Simulation summary

Calculations on SrPd2Ga5 (Immm) with r²SCAN yield a shear modulus G of 37.4 GPa, an elastic modulus of 96.9 GPa, a Poisson's coefficient ν of 0.30, a volumetric mass density of 7.18 g/cc, a bulk modulus of 78.4 GPa and a universal elastic anisotropy (AU) of 0.17. With r²SCAN, we obtain for BaLa2PdO5 (P4/mbm) a shear modulus G of 52.0 GPa, an elastic modulus of 137 GPa, a Poisson's coefficient ν of 0.32, a volumetric mass density of 7.09 g/cc, a bulk modulus of 123 GPa and a universal elastic anisotropy (AU) of 0.22. With r²SCAN, we obtain for Mo3Pt2N (P4132) a shear modulus G of 141 GPa, an elastic modulus of 368 GPa, a Poisson's coefficient ν of 0.31, a volumetric mass density of 14.3 g/cc, a bulk modulus of 318 GPa and a universal elastic anisotropy (AU) of 0.01. With r²SCAN, we obtain for tetragonal ScMo (P4/nmm) a shear modulus G of 54.9 GPa, an elastic modulus of 139 GPa, a Poisson's coefficient ν of 0.27, a volumetric mass density of 5.99 g/cc, a bulk modulus of 94.6 GPa and a universal elastic anisotropy (AU) of 0.89.